Compound; Symmetry; Case; Method; dNN(As–Zn) at q = +1 [Å]; off-centre displacement of the As atom at charge +1 [Å]; dNN(As–Zn) at q = 0 [Å]; off-centre displacement of the As atom at charge 0 [Å]
MgZn7Se8; F-43m, no. 216; As on the Se site, an ordered alloy, on the 16e site with 4 Zn neighbours at a mean 2.47 Å; r2SCAN; 2.39; 0.71; 2.39; 0.05